Simulation summary

With GGA-PBEsol, we obtain for Sc2Pd2LiAu in Amm2 a volume of 17 Å³ per atom.

With evGW@r²SCAN, we obtain for ordered Ge₀.₂₅Sn₀.₇₅O₂ in #47 a calculated smallest direct gap of 3.274 eV.